DFT results

InGaZnO₄ in a low-density amorphous state at 5.24 g/cm³, Zn atom (bonded to 3 O; to 4 O without the defect; 2.99 Å from the defect) at an O vacancy holding one H (charge -1; as H on metal; the missing O was bonded to 2 Ga and 1 Zn; nearest metals Ga at 1.7 Å, Ga at 1.8 Å, Zn at 3.1 Å, Zn at 3.3 Å and In at 3.4 Å)
functional: r²SCAN
remark: not checked against measurements; a learned potential made the glass; metals trap two of the electrons, and in HSE06 such forms are almost never as stable as charge +1; without the cell's charged background, about 0.2 eV higher per unit of positive charge; with the core hole its sign may differ
initial-state zinc 1s core-electron binding energy minus its mean value in the film without defects: 0.65 eV
initial-state Zn 1s core-level shift (CLS) from the same atom's binding energy in the pristine structure: 0.76 eV